Calculated properties

Compound  Symmetry  System  Functional  Result
Cu2SrO3  Cmmm, No. 65  -  optPBE-vdW  average DOS within approximately ±0.4 eV of the Fermi level 0.308 states/eV per atom
BaAu2Ga2  I4/mmm  Ag substituting for Au, 1 in 10  r2SCAN+SOC  average DOS within approximately ±0.4 eV of the Fermi level 0.496 states/eV per atom
BaAu3Bi3  P63/m  neutral Au vacancy, 28-atom cell  DFT (LDA)  average DOS within approximately ±0.4 eV of the Fermi level 0.417 states/eV per atom
Ti4HfN4  I4/m, No. 87  Pb_Ti, on 1 of 16 sublattice sites  DFT-HSE06  average DOS within approximately ±0.4 eV of the Fermi level 0.337 states/eV per atom
NiCo2W  I-4m2, No. 119  Ni_Co^× (site 2 of 2), calculated in a cell of 36 atoms  DFT-r2SCAN  average DOS within approximately ±0.4 eV of the Fermi level 0.744 states/eV per atom; electron spin polarization in an energy window around E_F -10.81 %; total spin magnetic moment of the cell 19.43 μB; largest on-site spin moment 1.476 μB
Al2NiCo5  Amm2, No. 38  -  WC  average DOS within approximately ±0.4 eV of the Fermi level 1.204 states/eV per atom; electron spin polarization in an energy window around E_F -61.77 %; largest on-site spin moment 1.268 μB
LaCaSe2  I41/amd, No. 141  Br_Se, on 1 of 16 sublattice sites  DFT-HSE06  average DOS within approximately ±0.4 eV of the Fermi level 0.322 states/eV per atom
Ga2Pd8Ge  Immm, No. 71  Ga_Pd^× (next to 2 Ga, 2 Ge and 8 Pd), calculated in a cell of 33 atoms  DFT-r2SCAN  average DOS within approximately ±0.4 eV of the Fermi level 0.332 states/eV per atom
NiCo2Fe  R3m, No. 160  -  SOGGA  average DOS within approximately ±0.4 eV of the Fermi level 1.126 states/eV per atom; electron spin polarization in an energy window around E_F -47.13 %; largest on-site spin moment 2.400 μB
Pt3Ba8S  R-3m, No. 166  -  HSEsol  average DOS within approximately ±0.4 eV of the Fermi level 0.594 states/eV per atom; modulus of rigidity (Hill average) 6.72 GPa; Young's modulus (Voigt–Reuss–Hill average) 17.72 GPa; elastic modulus C11 35.69 GPa; elastic modulus C12 12.94 GPa; elastic modulus C13 8.35 GPa
Al2Co2Ge  P-3m1, No. 164  Co_i^×, calculated in a cell of 30 atoms  r2SCAN+rVV10  average DOS within approximately ±0.4 eV of the Fermi level 0.482 states/eV per atom
GaAgSc2  P4/mmm, No. 123  Sn_Ga, on 1 of 8 sublattice sites  GAM  average DOS within approximately ±0.4 eV of the Fermi level 0.857 states/eV per atom